reaction of adsorbed Ta(CH3)4Cl with adsorbed H to form adsorbed Ta(CH3)3Cl and adsorbed CH4 on the Al-terminated (110) facet of Al3Ta by harmonic transition-state theory on rev-vdW-DF2 (remark: this method missed its lab check on barriers; a lower path, on which other bonds change too, may exist; a lower minimum lies just before the saddle) → log10 of the forward reaction rate per site in s⁻¹ at unit coverages and 200 °C 7.0, log10 of the forward reaction rate per site in s⁻¹ at unit coverages and 300 °C 8.2, log10 of the forward reaction rate per site in s⁻¹ at unit coverages and 400 °C 9.0
gaseous TaF4Cl, name: chlorotetrafluorotantalum by ωB97X-D3(BJ) → E_ZPE 0.280 eV, lowest harmonic vibrational frequency 81 cm⁻¹, highest ν_harm 731 cm⁻¹
SiF3N(CH3)2* dissociation to SiF2N(CH3)2* and F* on Mo/Si-terminated t-MoSi2(110) by r²SCAN+rVV10//rev-vdW-DF2 (remark: the same calculation in rev-vdW-DF2 missed its lab check; DFT didn't follow the whole path) → reaction barrier measured from the adsorbed reactant 0.43 eV, E_TS relative to the gas-phase reactant -0.42 eV
amorphous-phase InGaZnO4, In atom (bonded to 6 O; 2.70 Å from the defect) at interstitial H (charge +1; as a hydroxyl; nearest metals In at 2.5 Å, In at 2.7 Å, Ga at 2.7 Å, Ga at 2.9 Å and In at 3.1 Å) by r2SCAN meta-GGA (remark: such values missed their lab check, which had only other elements; a learned potential made the glass) → ¹¹⁵In quadrupolar coupling constant C_Q -101 MHz, asymmetry parameter η of the electric field gradient tensor 0.78
2H-WS2 (P63/mmc) with N on 2.08% of the S sites (7.7×10²⁰ cm⁻³), bulk layered crystal, periodic array of neutral dopants, at the undoped r2SCAN+rVV10 lattice by r²SCAN on r²SCAN+rVV10 geometries (remark: the same calculation in HSE06 missed its lab check) → change in conductivity effective mass on including SOC (pristine host, rigid-band model, same hole density) 0.0 %
isolated neutral Se–Pt atom pair, lowest of the calculated electronic states by scalar-relativistic r²SCAN → HOMO energy at 1.4 Å -5.29 eV, HOMO energy at 1.5 Å -5.32 eV, HOMO energy at 1.6 Å -5.42 eV, HOMO energy at 1.8 Å -5.70 eV, HOMO energy at 2 Å -6.00 eV
methylated amorphous SiO2 (a model of SiOCH), with 2.8 Si-CH3 and 1.4 OH per nm², carrying the product of Ru(chd)(CO)3 → Ru(chd)(CO)2* + CO, H2 adsorbed, 1.45 nm² cell, gas at 10 Pa by transition-state theory on optB88-vdW//r²SCAN+rVV10 (remark: not checked against measurements; one patch of a glass that a learned potential made; the slab may have a lower form) → log10 of the equilibrium fractional coverage by the intact molecule at 250 °C, ignoring reactions -6.7
clean (100) surface of TiN, MoO2Br2 adsorbed on a full inhibitor layer of acetic acid (bound by AcOH → C2H3O2* + ½ H2; 5.6 per nm²), lateral cell area: 1.78 nm² by r²SCAN+rVV10 (remark: the adsorbed precursor is ionized, so this holds only at about one per cell) → nearest-neighbor distance from the molecule's O to inhibitor H 2.35 angstrom, height of the precursor's Mo relative to the undisturbed layer's topmost non-H atom 2.3 angstrom, net Bader charge of the adsorbed molecule -0.55 e